Calculated properties

- Ga8Te4Se3S [P3m1, trigonal]: PET-OMat-S+D3(BJ) (machine-learned potential) (remark: doubtful: the cell and its end members may not have kept one structure) energy of mixing ΔE_mix (reference states: Ga2TeSe and Ga2TeS, both in space group P-6m2) 1.511 meV per atom